According to r²SCAN, Hᵢ in ZrIr₂Si₂ [No. 139] has an Eb of one added H atom of -0.88 eV, a volume occupied by a single inserted H atom of 2.2 Å³ and a ΔM_tot of the cell on adding one H atom of 0.00 Bohr magnetons.
At the VASP (LDA) level, −2.5%-strained GaP with one Hg atom knocked off its site shows a threshold electron energy for displacement of 660 keV, a Frenkel pair formation energy of 4.99 eV, a return barrier of 0.235 eV and a relaxation volume ΔV per pair of -7.97 Å³.
According to r²SCAN+rVV10, LaSnTe₃ [No. 129] has a heat of formation of -1.07 eV per atom.
According to our DFT code (r²SCAN), Al-doped 4H-SiC (N_Al = 10^17.8 cm⁻³, T_growth = 1500 °C, anion share = 1) has a log10 of the p-type carrier density in 1/cm³ of 17.31 and a dopant chemical potential relative to saturation of -1.34 eV.
At the r²SCAN level, Y₂Zr₂Cu₇Al₄ [No. 35] shows a heat of formation of -0.37 eV per atom.
According to HSE, YAlS₃ [No. 62] has a theoretical electronic band gap of 3.20 eV.
At the r²SCAN+rVV10 level, PbCu₂GeS₄ [No. 152] shows an electron effective mass m* of 1.36 m_0.
At the r²SCAN level, a PaON(100) slab [No. 129] (remark: perhaps lowered by a distortion) shows a surface energy σ of 1.08 J/m2.
At the r²SCAN+rVV10 level, ZrSnBr₆ [No. 149] shows a heat of formation of -1.30 eV per atom.
At the PET-MAD, on a structure that it relaxed and DFT didn't level, an Er₂CuP₂(0001) slab [No. 194] shows a MLIP adsorption energy E_ads of N at the MLIP-relaxed geometry of -2.80 eV.
At the r²SCAN level, a SrPtSb-type BaPtAs(112̄0) slab shows a surface energy σ of 0.78 J/m2.
According to r²SCAN+rVV10, LuOCl (lutetium oxychloride) [No. 129] has a volume per atom of 15.8 A^3/atom.